DFT results

clean ruthenium (0001) surface, bis(cyclopentadienyl)ruthenium adsorbed on a full inhibitor layer of bis(dimethylamino)dimethylsilane (bound by SiMe2(NMe2)2 → SiC6H17N2* + ½ H2; 1.9 per nm²), less one molecule per cell,, 1.57 nm² surface unit cell
functional: r2SCAN+rVV10
remark: not checked against measurements; it binds more strongly between the inhibitors
molecular ΔE_ads (negative for binding): -1.05 eV

single gas-phase pair of neutral N and S atoms, head-on approach along the lowest potential curve found, at the stated c.m. energy
functional: scalar-relativistic MP2
remark: not checked against measurements
closest-approach distance at 1 eV: 1.166 Å
closest-approach distance at 3 eV: 1.132 Å
closest-approach distance at 10 eV: 1.048 Å
closest-approach distance at 30 eV: 0.921 Å
closest-approach distance at 100 eV: 0.731 Å
closest-approach distance at 300 eV: 0.505 Å

GB self-diffusion in fcc-Al along the Σ9(114)[11̄0] STGB
functional: DFT-PBEsol
remark: the same calculation in r2SCAN missed its lab check
E_f(V_Al): 0.61 eV
formation energy of the Al self-interstitial atom (SIA): 0.55 eV

beta-trisilicon tetranitride, Si-site Cr (Cr_Si), spin state with total moment 2 μB for defect charge 0 and 3 μB for defect charge -1
functional: DFT-r2SCAN
remark: such energies were too low in their lab check
E_em for electron capture at q = 0 (vertical, if radiative): 1.91 eV
Franck-Condon photoionization energy for electron release from charge -1: 3.51 eV
vertical transition energy for radiative hole capture, initial charge state -1: 1.48 eV
optical ionization energy (vertical) for hole detrapping from charge 0: 3.07 eV